Within r2SCAN molecular dynamics, the recoil ejection of In from the surface of initially bare amorphous InGaZnO4, then modified (O replaced by 2 F: 7.7 per nm²) (kick along the outward normal to the In atom, which has 2 In-O and 4 In-F bonds to the surface and lies 1.78 Å below the highest atom, 1.16 nm² cell at 0 K) (remark: not checked against measurements; a learned potential made the glass) is found to have an estimated residual outward kinetic energy of InF3 after escape, for a recoil energy of 9.751 eV of 1.03 eV, an estimated residual outward kinetic energy of InF3 after escape, for a recoil energy of 12.62 eV of 3.19 eV and an estimated residual outward kinetic energy of InF2 after escape, for a recoil energy of 20.05 eV of 7.75 eV.